Calculated properties

W3S2Se4 (P3m1) by sX-LDA -> calculated smallest direct gap 1.073 eV
CaC2 (I4/mmm), biaxial ε∥ = -1.2%, (110) plane by DFT (PBEsol) -> calculated smallest direct gap 2.101 eV
Sn5CdO6, two-dimensional structure, in-plane εxx = εyy = -0.8% by DFT (PBEsol) -> calculated smallest direct gap 1.515 eV
ordered Mg0.4Zn0.6S0.4Te0.6 (R3m) by DFT (PBEsol) -> calculated smallest direct gap 0.627 eV
ordered Si0.5Sn0.5 (P-3m1) by evGW@r2SCAN (remark: doubtful) -> calculated smallest direct gap 0.844 eV
C6H11AuCl2S3 (P212121), +1% strain applied along the [001] axis by BEEF-vdW -> calculated smallest direct gap 3.458 eV
Ba3AsClBr2 (P4/mmm) by WC -> calculated smallest direct gap 0.857 eV
Mg3Be3SeTe5 (P3m1) by hybrid DFT (HSE06) -> calculated smallest direct gap 2.897 eV, hole mass (harmonic mean over directions) 0.521 m_e
ordered Mg0.25Cd0.75S0.5Se0.5 (R3m), (0001) plane strained biaxially by +3%, remaining dimensions unchanged by TPSSh -> calculated smallest direct gap 1.166 eV
ordered Cd0.5Zn0.5SnO2 (Imm2) by GW (G0W0 from HSE06) -> calculated smallest direct gap 2.327 eV
ordered Sc0.25In0.75N (P-43m) by DFT-LDA -> calculated smallest direct gap 1.232 eV
HP1-SiS2 (P21/c), -2.4% uniaxial strain along [001] by HSE06+D3 -> calculated smallest direct gap 4.510 eV, hole mass (harmonic mean over directions) 1.426 m_e, energy relative to the unstrained cell 2.384 meV/atom, uniaxial stress, positive in tension -1.255 GPa